Relaxed structures from a DFT study of SiH4 adsorbed on Rh(211) precovered with 1.7 acac per nm²

They can include metastable forms and reference structures, such as a clean host or a free molecule. Learned potentials proposed many of the starting structures, and made any amorphous part.

A slab (C15H25O6Rh120Si), relaxed in rev-vdW-DF2 with the first 60 atoms held:
167
Lattice="13.4753 0 0 -2.6951 13.2031 0 0 0 27.5" pbc="T T F"
Rh 6.738 0 6
Rh -0.27 1.32 6
Rh 6.199 2.641 6
Rh -0.808 3.961 6
Rh 5.66 5.281 6
Rh -1.347 6.601 6
Rh 5.121 7.922 6
Rh -1.887 9.242 6
Rh 4.582 10.562 6
Rh -2.426 11.883 6
Rh 2.156 0.44 6.778
Rh 8.624 1.76 6.778
Rh 1.617 3.081 6.778
Rh 8.085 4.401 6.778
Rh 1.078 5.721 6.778
Rh 7.546 7.042 6.778
Rh 0.539 8.362 6.778
Rh 7.007 9.682 6.778
Rh 0 11.002 6.778
Rh 6.468 12.323 6.778
Rh 11.05 0.88 7.556
Rh 4.043 2.2 7.556
Rh 10.511 3.521 7.556
Rh 3.504 4.841 7.556
Rh 9.972 6.161 7.556
Rh 2.965 7.482 7.556
Rh 9.433 8.802 7.556
Rh 2.426 10.122 7.556
Rh 8.894 11.443 7.556
Rh 1.887 12.763 7.556
Rh 0 0 8.334
Rh 6.468 1.32 8.334
Rh -0.539 2.641 8.334
Rh 5.929 3.961 8.334
Rh -1.078 5.281 8.334
Rh 5.39 6.601 8.334
Rh -1.617 7.922 8.334
Rh 4.851 9.242 8.334
Rh -2.156 10.562 8.334
Rh 4.312 11.883 8.334
Rh 8.894 0.44 9.112
Rh 1.887 1.76 9.112
Rh 8.355 3.081 9.112
Rh 1.347 4.401 9.112
Rh 7.816 5.721 9.112
Rh 0.808 7.042 9.112
Rh 7.277 8.362 9.112
Rh 0.27 9.682 9.112
Rh 6.738 11.002 9.112
Rh -0.269 12.323 9.112
Rh 4.312 0.88 9.89
Rh 10.78 2.2 9.89
Rh 3.773 3.521 9.89
Rh 10.241 4.841 9.89
Rh 3.234 6.161 9.89
Rh 9.702 7.482 9.89
Rh 2.695 8.802 9.89
Rh 9.163 10.122 9.89
Rh 2.156 11.443 9.89
Rh 8.624 12.763 9.89
Rh 6.186 2.636 10.646
Rh 5.641 5.278 10.646
Rh 11.575 9.236 10.647
Rh 11.031 11.879 10.644
Rh 13.18 1.318 10.654
Rh 12.642 3.956 10.653
Rh 12.106 6.597 10.653
Rh 5.096 7.921 10.655
Rh 4.563 10.556 10.652
Rh 4.015 13.199 10.655
Rh 2.136 0.431 11.394
Rh 8.598 1.751 11.414
Rh 1.595 3.078 11.39
Rh 8.079 4.4 11.404
Rh 1.052 5.721 11.395
Rh 7.519 7.036 11.402
Rh 0.515 8.363 11.427
Rh 6.99 9.68 11.397
Rh -0.011 10.99 11.414
Rh 6.434 12.319 11.406
Rh 11.046 0.859 12.239
Rh 4.049 2.207 12.181
Rh 10.517 3.514 12.202
Rh 3.505 4.845 12.208
Rh 9.975 6.203 12.216
Rh 2.972 7.471 12.239
Rh 9.438 8.8 12.188
Rh 2.426 10.115 12.203
Rh 8.886 11.456 12.21
Rh 1.889 12.774 12.238
Rh 0.009 0.001 13.007
Rh 6.452 1.321 13.037
Rh -0.523 2.642 13.027
Rh 5.968 3.975 12.997
Rh -1.077 5.276 13.021
Rh 5.396 6.604 13.013
Rh -1.618 7.925 13.016
Rh 4.866 9.247 13.034
Rh -2.14 10.575 12.985
Rh 4.303 11.878 13.024
Rh 8.854 0.423 13.704
Rh 1.863 1.762 13.67
Rh 8.327 3.071 13.704
Rh 1.321 4.394 13.686
Rh 7.821 5.731 13.703
Rh 0.789 7 13.683
Rh 7.251 8.353 13.685
Rh 6.711 11 13.692
Rh -0.278 12.341 13.681
Rh 0.243 9.693 13.761
Rh 3.795 3.515 14.438
Rh 9.158 10.109 14.42
Rh 4.253 0.898 14.502
Rh 10.744 2.165 14.486
Rh 10.208 4.799 14.458
Rh 3.217 6.126 14.482
Rh 2.628 8.778 14.49
Rh 2.151 11.439 14.457
Rh 8.615 12.74 14.497
Rh 9.696 7.497 14.559
H 10.545 6.149 15.424
O -0.296 9.424 15.81
H 10.837 1.872 16.131
H -1.66 12.424 16.179
H 6.643 5.311 16.273
H 5.729 6.851 16.285
H 11.023 10.155 16.332
O 3.834 1.411 16.418
Si 10.748 3.616 16.382
C 4.56 3.668 16.426
C 9.968 10.455 16.351
O 2.191 11.048 16.421
H -0.067 0.595 16.544
H 1.36 2.42 16.537
C 3.49 2.693 16.5
H 5.572 3.249 16.451
C 4.487 5.109 16.513
O 9.501 8.134 16.491
C 1.867 8.631 16.503
C 0.412 8.652 16.517
C 9.019 9.375 16.519
C 2.692 9.832 16.516
H 4.763 10.393 16.524
C 9.729 11.887 16.482
O 3.387 5.796 16.56
O 8.549 12.418 16.569
C 5.787 5.843 16.717
H 6.956 8.829 16.664
C -2.539 12.747 16.761
H 2.313 7.771 17.012
H 7.283 10.558 17.044
C 2.133 2.979 17.084
H 12.059 3.868 17.073
H 1.9 4.05 17.061
H -0.033 6.66 17.114
H 4.461 8.714 17.088
C 7.657 9.532 17.136
C 4.082 9.744 17.094
C -0.297 7.687 17.424
H -1.385 7.814 17.352
H 9.704 3.571 17.459
H 5.97 5.935 17.803
H -2.279 12.651 17.831
H 2.127 2.626 18.131
H 4.057 10.113 18.135
H 7.729 9.268 18.207
H 0.044 7.803 18.464

A slab (C15H25O6Rh120Si), relaxed in rev-vdW-DF2 with the first 60 atoms held:
167
Lattice="13.4753 0 0 -2.6951 13.2031 0 0 0 27.5" pbc="T T F"
Rh 6.738 0 6
Rh -0.27 1.32 6
Rh 6.199 2.641 6
Rh -0.808 3.961 6
Rh 5.66 5.281 6
Rh -1.347 6.601 6
Rh 5.121 7.922 6
Rh -1.887 9.242 6
Rh 4.582 10.562 6
Rh -2.426 11.883 6
Rh 2.156 0.44 6.778
Rh 8.624 1.76 6.778
Rh 1.617 3.081 6.778
Rh 8.085 4.401 6.778
Rh 1.078 5.721 6.778
Rh 7.546 7.042 6.778
Rh 0.539 8.362 6.778
Rh 7.007 9.682 6.778
Rh 0 11.002 6.778
Rh 6.468 12.323 6.778
Rh 11.05 0.88 7.556
Rh 4.043 2.2 7.556
Rh 10.511 3.521 7.556
Rh 3.504 4.841 7.556
Rh 9.972 6.161 7.556
Rh 2.965 7.482 7.556
Rh 9.433 8.802 7.556
Rh 2.426 10.122 7.556
Rh 8.894 11.443 7.556
Rh 1.887 12.763 7.556
Rh 0 0 8.334
Rh 6.468 1.32 8.334
Rh -0.539 2.641 8.334
Rh 5.929 3.961 8.334
Rh -1.078 5.281 8.334
Rh 5.39 6.601 8.334
Rh -1.617 7.922 8.334
Rh 4.851 9.242 8.334
Rh -2.156 10.562 8.334
Rh 4.312 11.883 8.334
Rh 8.894 0.44 9.112
Rh 1.887 1.76 9.112
Rh 8.355 3.081 9.112
Rh 1.347 4.401 9.112
Rh 7.816 5.721 9.112
Rh 0.808 7.042 9.112
Rh 7.277 8.362 9.112
Rh 0.27 9.682 9.112
Rh 6.738 11.002 9.112
Rh -0.269 12.323 9.112
Rh 4.312 0.88 9.89
Rh 10.78 2.2 9.89
Rh 3.773 3.521 9.89
Rh 10.241 4.841 9.89
Rh 3.234 6.161 9.89
Rh 9.702 7.482 9.89
Rh 2.695 8.802 9.89
Rh 9.163 10.122 9.89
Rh 2.156 11.443 9.89
Rh 8.624 12.763 9.89
Rh 6.185 2.634 10.647
Rh 5.642 5.277 10.646
Rh 11.576 9.236 10.648
Rh 11.031 11.877 10.644
Rh 13.178 1.319 10.651
Rh 12.642 3.957 10.653
Rh 12.106 6.597 10.653
Rh 5.095 7.921 10.655
Rh 4.562 10.556 10.652
Rh 4.015 13.199 10.655
Rh 2.131 0.429 11.397
Rh 8.598 1.752 11.413
Rh 1.596 3.078 11.39
Rh 8.079 4.399 11.403
Rh 1.052 5.721 11.394
Rh 7.519 7.035 11.402
Rh 0.515 8.364 11.425
Rh 6.988 9.677 11.398
Rh -0.01 10.989 11.416
Rh 6.435 12.317 11.403
Rh 11.048 0.864 12.233
Rh 4.048 2.206 12.181
Rh 10.517 3.517 12.202
Rh 3.505 4.846 12.208
Rh 9.973 6.206 12.218
Rh 2.969 7.468 12.239
Rh 9.436 8.799 12.189
Rh 2.425 10.116 12.204
Rh 8.888 11.449 12.202
Rh 1.89 12.775 12.239
Rh 0 0.005 13.005
Rh 6.458 1.318 13.041
Rh -0.523 2.646 13.025
Rh 5.967 3.972 12.998
Rh -1.079 5.278 13.022
Rh 5.395 6.604 13.011
Rh -1.618 7.926 13.018
Rh 4.867 9.248 13.033
Rh -2.139 10.577 12.986
Rh 4.304 11.878 13.021
Rh 8.864 0.42 13.704
Rh 1.861 1.761 13.672
Rh 8.328 3.071 13.704
Rh 1.32 4.396 13.684
Rh 7.814 5.729 13.701
Rh 0.79 7.002 13.682
Rh 7.25 8.353 13.687
Rh 6.716 11 13.692
Rh -0.28 12.341 13.686
Rh 0.247 9.689 13.766
Rh 3.79 3.512 14.435
Rh 9.176 10.119 14.431
Rh 4.253 0.898 14.502
Rh 10.746 2.166 14.485
Rh 10.205 4.801 14.459
Rh 3.22 6.125 14.482
Rh 2.646 8.779 14.483
Rh 2.153 11.441 14.455
Rh 8.573 12.731 14.488
Rh 9.686 7.495 14.55
H 10.513 6.15 15.44
O -0.245 9.382 15.831
H -1.378 12.556 16.026
H 10.851 1.871 16.129
H 6.596 5.353 16.261
H 5.667 6.882 16.326
H 11.157 9.85 16.272
C 10.174 10.332 16.304
O 3.834 1.409 16.419
Si 10.769 3.619 16.378
C 4.534 3.674 16.428
O 2.165 11.075 16.428
H 1.347 2.371 16.522
C 3.474 2.688 16.495
H 5.55 3.266 16.461
C 4.446 5.115 16.513
O 9.35 8.115 16.476
C 0.488 8.6 16.505
C 1.939 8.651 16.519
C 9.061 9.411 16.508
C 2.714 9.881 16.519
H 4.763 10.522 16.489
O 9.21 12.537 16.479
O 3.335 5.787 16.563
C 10.213 11.75 16.584
C 5.738 5.862 16.727
H 6.953 9.205 16.784
H 0.054 6.557 16.895
H 1.852 4.022 17.02
H 2.419 7.805 17.02
C -1.942 12.344 16.965
C 2.107 2.956 17.064
H 12.086 3.874 17.055
H 4.538 8.831 17.051
C 4.119 9.845 17.069
C 7.786 9.775 17.218
H 7.57 10.848 17.156
C -0.187 7.543 17.333
H -1.276 7.674 17.318
H 0.608 0.099 17.479
H 9.736 3.574 17.465
H -1.318 11.659 17.555
H 5.931 5.922 17.814
H 2.1 2.626 18.118
H 4.099 10.209 18.112
H 7.88 9.483 18.279
H 0.197 7.535 18.364

A slab (C15H25O6Rh120Si), relaxed in rev-vdW-DF2 with the first 60 atoms held:
167
Lattice="13.4753 0 0 -2.6951 13.2031 0 0 0 27.5" pbc="T T F"
Rh 6.738 0 6
Rh -0.27 1.32 6
Rh 6.199 2.641 6
Rh -0.808 3.961 6
Rh 5.66 5.281 6
Rh -1.347 6.601 6
Rh 5.121 7.922 6
Rh -1.887 9.242 6
Rh 4.582 10.562 6
Rh -2.426 11.883 6
Rh 2.156 0.44 6.778
Rh 8.624 1.76 6.778
Rh 1.617 3.081 6.778
Rh 8.085 4.401 6.778
Rh 1.078 5.721 6.778
Rh 7.546 7.042 6.778
Rh 0.539 8.362 6.778
Rh 7.007 9.682 6.778
Rh 0 11.002 6.778
Rh 6.468 12.323 6.778
Rh 11.05 0.88 7.556
Rh 4.043 2.2 7.556
Rh 10.511 3.521 7.556
Rh 3.504 4.841 7.556
Rh 9.972 6.161 7.556
Rh 2.965 7.482 7.556
Rh 9.433 8.802 7.556
Rh 2.426 10.122 7.556
Rh 8.894 11.443 7.556
Rh 1.887 12.763 7.556
Rh 0 0 8.334
Rh 6.468 1.32 8.334
Rh -0.539 2.641 8.334
Rh 5.929 3.961 8.334
Rh -1.078 5.281 8.334
Rh 5.39 6.601 8.334
Rh -1.617 7.922 8.334
Rh 4.851 9.242 8.334
Rh -2.156 10.562 8.334
Rh 4.312 11.883 8.334
Rh 8.894 0.44 9.112
Rh 1.887 1.76 9.112
Rh 8.355 3.081 9.112
Rh 1.347 4.401 9.112
Rh 7.816 5.721 9.112
Rh 0.808 7.042 9.112
Rh 7.277 8.362 9.112
Rh 0.27 9.682 9.112
Rh 6.738 11.002 9.112
Rh -0.269 12.323 9.112
Rh 4.312 0.88 9.89
Rh 10.78 2.2 9.89
Rh 3.773 3.521 9.89
Rh 10.241 4.841 9.89
Rh 3.234 6.161 9.89
Rh 9.702 7.482 9.89
Rh 2.695 8.802 9.89
Rh 9.163 10.122 9.89
Rh 2.156 11.443 9.89
Rh 8.624 12.763 9.89
Rh 6.185 2.634 10.647
Rh 5.642 5.278 10.646
Rh 11.576 9.237 10.647
Rh 11.031 11.877 10.644
Rh 13.177 1.319 10.65
Rh 12.642 3.957 10.653
Rh 12.106 6.598 10.654
Rh 5.095 7.92 10.655
Rh 4.562 10.556 10.652
Rh 4.016 13.199 10.654
Rh 2.13 0.43 11.397
Rh 8.598 1.752 11.413
Rh 1.596 3.079 11.39
Rh 8.079 4.399 11.403
Rh 1.052 5.723 11.396
Rh 7.519 7.035 11.401
Rh 0.514 8.365 11.427
Rh 6.987 9.677 11.399
Rh -0.009 10.99 11.416
Rh 6.436 12.317 11.403
Rh 11.048 0.863 12.234
Rh 4.048 2.207 12.181
Rh 10.517 3.517 12.202
Rh 3.504 4.847 12.208
Rh 9.973 6.205 12.219
Rh 2.967 7.469 12.241
Rh 9.436 8.798 12.188
Rh 2.425 10.116 12.205
Rh 8.888 11.448 12.202
Rh 1.89 12.776 12.238
Rh 0 0.006 13.004
Rh 6.459 1.318 13.04
Rh -0.523 2.647 13.025
Rh 5.967 3.971 12.999
Rh -1.078 5.28 13.022
Rh 5.396 6.603 13.011
Rh -1.62 7.928 13.019
Rh 4.866 9.248 13.035
Rh -2.139 10.578 12.986
Rh 4.305 11.878 13.02
Rh 8.865 0.419 13.705
Rh 1.86 1.762 13.672
Rh 8.329 3.071 13.704
Rh 1.319 4.397 13.684
Rh 7.812 5.728 13.701
Rh 0.788 7.005 13.687
Rh 7.25 8.353 13.687
Rh 6.717 11.001 13.692
Rh -0.281 12.344 13.686
Rh 0.249 9.69 13.767
Rh 3.786 3.513 14.433
Rh 9.178 10.118 14.43
Rh 4.253 0.901 14.502
Rh 10.747 2.165 14.486
Rh 10.205 4.8 14.46
Rh 3.222 6.126 14.484
Rh 9.682 7.494 14.55
Rh 2.66 8.783 14.479
Rh 2.155 11.449 14.451
Rh 8.577 12.73 14.49
H 10.485 6.144 15.453
O -0.203 9.408 15.846
H -1.345 12.538 16.014
H 10.85 1.866 16.128
H 6.542 5.425 16.247
H 11.161 9.811 16.27
C 10.187 10.312 16.298
O 3.856 1.419 16.42
Si 10.764 3.615 16.379
C 4.515 3.697 16.427
H 5.584 6.933 16.357
C 0.555 8.578 16.443
O 2.137 11.138 16.434
H 1.354 2.325 16.517
C 3.473 2.691 16.492
H 5.539 3.308 16.464
C 4.4 5.138 16.511
O 9.315 8.112 16.471
C 1.996 8.712 16.536
C 9.057 9.412 16.508
C 2.723 9.966 16.537
H 4.755 10.662 16.473
O 9.261 12.534 16.463
O 3.275 5.787 16.566
C 10.25 11.729 16.575
C 5.679 5.906 16.734
H -1.045 7.159 16.672
H 6.945 9.259 16.784
H 1.818 3.995 16.992
H 2.505 7.877 17.025
C -1.897 12.304 16.956
C 2.098 2.937 17.053
H 12.078 3.872 17.06
H 4.581 8.975 17.062
C 4.134 9.977 17.07
H 0.575 6.553 17.197
C -0.095 7.423 17.155
C 7.793 9.802 17.224
H 7.604 10.88 17.174
H 0.665 0.048 17.494
H 9.727 3.567 17.462
H -1.27 11.601 17.519
H 5.88 5.943 17.82
H 2.094 2.623 18.112
H 4.116 10.355 18.107
H -0.31 7.729 18.195
H 7.88 9.494 18.281

A slab (C15H25O6Rh120Si), relaxed in rev-vdW-DF2 with the first 60 atoms held:
167
Lattice="13.4753 0 0 -2.6951 13.2031 0 0 0 27.5" pbc="T T F"
Rh 6.738 0 6
Rh -0.27 1.32 6
Rh 6.199 2.641 6
Rh -0.808 3.961 6
Rh 5.66 5.281 6
Rh -1.347 6.601 6
Rh 5.121 7.922 6
Rh -1.887 9.242 6
Rh 4.582 10.562 6
Rh -2.426 11.883 6
Rh 2.156 0.44 6.778
Rh 8.624 1.76 6.778
Rh 1.617 3.081 6.778
Rh 8.085 4.401 6.778
Rh 1.078 5.721 6.778
Rh 7.546 7.042 6.778
Rh 0.539 8.362 6.778
Rh 7.007 9.682 6.778
Rh 0 11.002 6.778
Rh 6.468 12.323 6.778
Rh 11.05 0.88 7.556
Rh 4.043 2.2 7.556
Rh 10.511 3.521 7.556
Rh 3.504 4.841 7.556
Rh 9.972 6.161 7.556
Rh 2.965 7.482 7.556
Rh 9.433 8.802 7.556
Rh 2.426 10.122 7.556
Rh 8.894 11.443 7.556
Rh 1.887 12.763 7.556
Rh 0 0 8.334
Rh 6.468 1.32 8.334
Rh -0.539 2.641 8.334
Rh 5.929 3.961 8.334
Rh -1.078 5.281 8.334
Rh 5.39 6.601 8.334
Rh -1.617 7.922 8.334
Rh 4.851 9.242 8.334
Rh -2.156 10.562 8.334
Rh 4.312 11.883 8.334
Rh 8.894 0.44 9.112
Rh 1.887 1.76 9.112
Rh 8.355 3.081 9.112
Rh 1.347 4.401 9.112
Rh 7.816 5.721 9.112
Rh 0.808 7.042 9.112
Rh 7.277 8.362 9.112
Rh 0.27 9.682 9.112
Rh 6.738 11.002 9.112
Rh -0.269 12.323 9.112
Rh 4.312 0.88 9.89
Rh 10.78 2.2 9.89
Rh 3.773 3.521 9.89
Rh 10.241 4.841 9.89
Rh 3.234 6.161 9.89
Rh 9.702 7.482 9.89
Rh 2.695 8.802 9.89
Rh 9.163 10.122 9.89
Rh 2.156 11.443 9.89
Rh 8.624 12.763 9.89
Rh 6.183 2.637 10.645
Rh 12.113 6.597 10.645
Rh 5.098 7.916 10.649
Rh 11.568 9.239 10.648
Rh 4.031 13.197 10.647
Rh 13.185 1.314 10.654
Rh 12.638 3.957 10.655
Rh 5.635 5.28 10.655
Rh 4.56 10.557 10.656
Rh 11.023 11.882 10.656
Rh 2.134 0.439 11.393
Rh 8.614 1.748 11.414
Rh 1.582 3.074 11.401
Rh 8.067 4.393 11.394
Rh 1.048 5.71 11.405
Rh 7.521 7.038 11.391
Rh 0.524 8.364 11.394
Rh 6.979 9.681 11.396
Rh -0.03 11 11.396
Rh 6.442 12.323 11.429
Rh 11.048 0.872 12.199
Rh 4.037 2.205 12.199
Rh 10.514 3.533 12.238
Rh 3.507 4.807 12.224
Rh 9.976 6.168 12.183
Rh 2.964 7.478 12.185
Rh 9.429 8.806 12.209
Rh 2.427 10.156 12.215
Rh 8.898 11.431 12.239
Rh 1.889 12.771 12.176
Rh 0.019 0.006 13.033
Rh 6.487 1.332 12.987
Rh 12.933 2.645 13.024
Rh 5.94 3.957 13.01
Rh 12.383 5.29 13.034
Rh 5.394 6.598 13.043
Rh -1.583 7.935 12.995
Rh 4.842 9.233 13.035
Rh -2.151 10.565 13.012
Rh 4.304 11.882 13.023
Rh 1.859 1.762 13.689
Rh 8.353 3.096 13.684
Rh 1.326 4.405 13.701
Rh 7.787 5.721 13.671
Rh 0.795 7.043 13.696
Rh 7.241 8.354 13.685
Rh 0.284 9.694 13.698
Rh 6.712 10.959 13.686
Rh -0.291 12.316 13.683
Rh 8.87 0.449 13.763
Rh 4.308 0.872 14.42
Rh 3.168 6.169 14.416
Rh 9.72 7.474 14.441
Rh 2.651 8.77 14.42
Rh 10.78 2.196 14.453
Rh 3.76 3.499 14.489
Rh 10.183 4.858 14.501
Rh 9.139 10.084 14.48
Rh 2.12 11.448 14.52
Rh 8.56 12.739 14.487
O 8.361 0.225 15.82
H 6.852 3.377 16.19
H -1.797 10.79 16.241
H 6.206 1.045 16.296
C 5.133 1.274 16.334
H -0.894 9.245 16.297
O 10.962 1.784 16.402
O 9.762 5.37 16.418
C 10.492 7.625 16.427
O 2.107 12.117 16.434
C 4.256 0.135 16.506
C 11.404 0.538 16.487
H 0.02 1.005 16.484
C 4.807 2.696 16.469
O 3.594 3.16 16.548
C 9.419 6.653 16.5
H 11.503 7.203 16.452
C 10.422 9.064 16.511
C 7.816 12.588 16.501
H 5.662 4.663 16.596
H 7.293 6.368 16.557
O 9.324 9.755 16.557
C 6.364 12.691 16.568
C -1.752 9.797 16.709
H -0.463 12.674 16.716
C 5.955 3.622 16.782
H 8.229 11.714 17.015
C 12.789 0.392 17.063
H 2.477 1.213 17.097
C 8.067 6.937 17.094
H 7.829 8.007 17.064
H 10.424 12.548 17.065
C 2.909 0.208 17.169
H 5.936 10.805 17.456
H 4.562 11.963 17.485
C 5.649 11.861 17.593
H 8.748 2.851 17.736
H 6.222 3.509 17.848
H -1.587 9.928 17.794
H 12.782 0.771 18.1
H 8.071 6.593 18.144
H 0.336 13.147 18.235
H 10.917 3.673 18.582
H 5.969 12.15 18.607
Si 9.705 2.865 18.871
H 10.092 1.462 19.216
H 9.014 3.44 20.068

A slab (C15H25O6Rh120Si), relaxed in rev-vdW-DF2 with the first 60 atoms held:
167
Lattice="13.4753 0 0 -2.6951 13.2031 0 0 0 30" pbc="T T F"
Rh 6.738 0 6
Rh -0.27 1.32 6
Rh 6.199 2.641 6
Rh -0.808 3.961 6
Rh 5.66 5.281 6
Rh -1.347 6.601 6
Rh 5.121 7.922 6
Rh -1.887 9.242 6
Rh 4.582 10.562 6
Rh -2.426 11.883 6
Rh 2.156 0.44 6.778
Rh 8.624 1.76 6.778
Rh 1.617 3.081 6.778
Rh 8.085 4.401 6.778
Rh 1.078 5.721 6.778
Rh 7.546 7.042 6.778
Rh 0.539 8.362 6.778
Rh 7.007 9.682 6.778
Rh 0 11.002 6.778
Rh 6.468 12.323 6.778
Rh 11.05 0.88 7.556
Rh 4.043 2.2 7.556
Rh 10.511 3.521 7.556
Rh 3.504 4.841 7.556
Rh 9.972 6.161 7.556
Rh 2.965 7.482 7.556
Rh 9.433 8.802 7.556
Rh 2.426 10.122 7.556
Rh 8.894 11.443 7.556
Rh 1.887 12.763 7.556
Rh 0 0 8.334
Rh 6.468 1.32 8.334
Rh -0.539 2.641 8.334
Rh 5.929 3.961 8.334
Rh -1.078 5.281 8.334
Rh 5.39 6.601 8.334
Rh -1.617 7.922 8.334
Rh 4.851 9.242 8.334
Rh -2.156 10.562 8.334
Rh 4.312 11.883 8.334
Rh 8.894 0.44 9.112
Rh 1.887 1.76 9.112
Rh 8.355 3.081 9.112
Rh 1.347 4.401 9.112
Rh 7.816 5.721 9.112
Rh 0.808 7.042 9.112
Rh 7.277 8.362 9.112
Rh 0.27 9.682 9.112
Rh 6.738 11.002 9.112
Rh -0.269 12.323 9.112
Rh 4.312 0.88 9.89
Rh 10.78 2.2 9.89
Rh 3.773 3.521 9.89
Rh 10.241 4.841 9.89
Rh 3.234 6.161 9.89
Rh 9.702 7.482 9.89
Rh 2.695 8.802 9.89
Rh 9.163 10.122 9.89
Rh 2.156 11.443 9.89
Rh 8.624 12.763 9.89
Rh 6.182 2.637 10.645
Rh 12.112 6.597 10.646
Rh 5.098 7.917 10.649
Rh 11.568 9.239 10.647
Rh 4.031 13.198 10.646
Rh 13.184 1.314 10.655
Rh 12.639 3.957 10.655
Rh 5.634 5.281 10.653
Rh 4.56 10.557 10.656
Rh 11.023 11.882 10.657
Rh 2.133 0.439 11.395
Rh 8.615 1.75 11.414
Rh 1.584 3.073 11.402
Rh 8.065 4.394 11.394
Rh 1.048 5.709 11.405
Rh 7.522 7.04 11.391
Rh 0.524 8.363 11.393
Rh 6.98 9.682 11.396
Rh -0.03 11 11.396
Rh 6.442 12.325 11.428
Rh 11.046 0.873 12.204
Rh 4.038 2.2 12.204
Rh 10.515 3.535 12.238
Rh 3.508 4.807 12.223
Rh 9.977 6.168 12.182
Rh 2.964 7.478 12.186
Rh 9.428 8.809 12.209
Rh 2.426 10.155 12.214
Rh 8.896 11.433 12.243
Rh 1.889 12.772 12.179
Rh 0.019 0.007 13.038
Rh 6.489 1.334 12.986
Rh 12.934 2.644 13.026
Rh 5.936 3.96 13.01
Rh 12.387 5.287 13.036
Rh 5.394 6.6 13.041
Rh -1.583 7.932 12.995
Rh 4.843 9.235 13.035
Rh -2.15 10.564 13.012
Rh 4.302 11.883 13.022
Rh 1.86 1.763 13.693
Rh 8.349 3.1 13.681
Rh 1.332 4.401 13.703
Rh 7.786 5.723 13.67
Rh 0.798 7.04 13.696
Rh 7.241 8.355 13.685
Rh 0.28 9.689 13.694
Rh 6.711 10.961 13.687
Rh -0.289 12.319 13.682
Rh 8.869 0.45 13.764
Rh 4.323 0.869 14.434
Rh 3.172 6.168 14.418
Rh 9.716 7.475 14.434
Rh 2.65 8.77 14.42
Rh 10.781 2.201 14.451
Rh 3.764 3.499 14.495
Rh 10.18 4.86 14.503
Rh 9.144 10.088 14.483
Rh 2.118 11.439 14.511
Rh 8.565 12.742 14.488
O 8.362 0.212 15.831
H 7.008 3.126 16.149
H -0.952 9.359 16.233
H 6.219 0.872 16.332
H -1.902 10.875 16.302
C 5.163 1.165 16.367
O 10.832 1.843 16.421
O 9.803 5.384 16.422
H 11.505 7.261 16.435
C 10.484 7.656 16.416
O 2.012 12.036 16.442
C 4.221 0.077 16.514
C 11.343 0.633 16.519
H -0.061 1.201 16.495
C 4.926 2.597 16.494
H 5.919 4.503 16.544
C 9.435 6.66 16.499
C 10.379 9.096 16.503
C 6.38 12.633 16.522
C 7.834 12.631 16.518
O 3.752 3.146 16.57
H 7.315 6.331 16.557
O 9.261 9.755 16.565
C -1.812 9.858 16.707
H -0.539 12.737 16.657
C 6.141 3.45 16.751
H 7.816 7.986 17.046
H 8.291 11.775 17.024
C 12.74 0.559 17.082
H 2.496 1.244 17.102
C 8.076 6.922 17.088
H 10.428 12.734 17.09
C 2.866 0.213 17.151
H 4.605 11.631 17.21
H 6.123 10.657 17.308
C 5.681 11.66 17.428
H 6.424 3.344 17.814
H -1.613 9.925 17.792
H 12.723 0.946 18.116
H 8.087 6.591 18.141
H 0.251 13.109 18.209
H 5.842 11.955 18.479
H 4.831 2.236 19.805
H 2.431 2.298 20.182
H 3.724 4.364 20.21
Si 3.733 2.916 20.553
H 3.964 2.75 22.015
